Compound; Space group; System; Theory; Remark; Result
aqueous half-reaction [Cu(C3H4N2)2(H2O)4]²⁺ + e⁻ ⇌ [Cu(C3H4N2)2]⁺ + 4 H2O; -; ligand, in any protonation state: pyrazole; ωB97M-V/SMD//B3LYP-D4 with 12 explicit outer waters; the method's mean absolute error on like measurements is 0.19 V; standard-state reduction potential referenced to SHE 0.15 V
zinc-blende GaP; F-43m; Si on P's site, in the growth that favours it most, with chemical potentials relative to the elements of 0 eV for Si and -1.05 eV for P; r²SCAN with HSE06 band edges; not checked against measurements; "defect formation energy of the 0 charge state for EF at the valence band edge 1.31 eV; defect formation energy of the -1 charge state for EF at the valence band edge 1.53 eV; formation energy for EF in the middle of the band gap 0.40 eV"
hydroxylated α-cristobalite SiO2(101) with 4.9 single silanols per nm²; -; "etch step (*O)2(*S)SiF + HF(g) + H2O(g) → (*O)(*S)SiF2 + *OH + H2O(g) (HF breaking the Si-O back bond, with H2O as the proton's relay; S in place of one of the site's O neighbours), A = 1.63 nm² per surface cell"; RPBE//r²SCAN+rVV10; r2SCAN+rVV10 missed its lab check on barriers; "activation barrier relative to the adsorbed state 1.51 eV; relative energy of the transition state, with the separated reactants as zero 0.91 eV; energy barrier of the back reaction from the adsorbed products 0.49 eV"
Mo(110) surface with a 1/2 ML (2×1) oxygen overlayer in threefold sites; -; "Cl atom (in Cl3Ti; bonded to Ti, and to 2 Mo of the surface) of the adsorbed product of the step TiCl4 → TiCl3* + Cl*, areal coverage of 0.89 per square nanometer"; r²SCAN ΔSCF on r²SCAN+rVV10 geometries; "its lab check passed, but had no case like this; the product may have lower forms"; Cl 2p3/2 core-level binding energy relative to EF (calibrated against one experimental peak) 198.68 eV
α-AlF3(01-12) with one added AlF3 unit; -; ligand transfer F* + Sn(acac)2 → acac* + SnF(acac), which hands acac to the added Al atom (originally bonded to 5 F), 1.92 nm² cell; r²SCAN+rVV10; "this method missed its lab check on barriers; a barrierless path may exist; a lower path may exist"; "activation barrier relative to the adsorbed state 0.14 eV; relative energy of the transition state, with the separated reactants as zero -0.56 eV; energy barrier of the back reaction from the adsorbed products 1.54 eV"
bare Cu(111); -; "reaction [C5HF6O2]* + HfCl4 → Cl* + [C5HF6O2]HfCl3* at a full inhibitor layer of hexafluoroacetylacetone (enol) (bound by Hhfac → C5HO2F6* + ½ H2; 2.7 per nm²), 1.48 nm² cell, gas at 10 Pa"; transition-state theory on r²SCAN+rVV10; "not checked against measurements; a higher saddle may lie on the way; from a constrained structure, not a true saddle; the top may be a constrained point on the way into the layer; with estimated vibrations"; "activation energy for reaction out of the adsorbed state from the Arrhenius equation at 250 °C 0.63 eV; log10 A (s⁻¹), reaction from the adsorbed state, 250 °C 13.6; log10 of the forward rate constant from the adsorbed state (s⁻¹) at 250 °C 7.5; log10 of the reaction probability at 250 °C -5.7"
AlN, layered hexagonal, buckling suppressed by constraint, cation-site dopants Mg (16.7%) and Ta (8.33%); -; Al36Mg8Ta4N48 SQS supercell, one configuration, coherent with wurtzite (0001) at +2% biaxial strain; HSE06 on r²SCAN+rVV10 geometries; not checked against measurements; "ΔEv (Ev minus that of the wurtzite film, anion-referenced) 0.94 eV; conduction band offset (this phase's CBM minus the wurtzite film's, aligned on the anions) -0.81 eV"
gas-phase dissociation MoO2Me⁺ → Mo(O)Me⁺ + O; -; -; ωB97M-V//ωB97X-D3(BJ); not checked against measurements; E_diss at 0 K 5.24 eV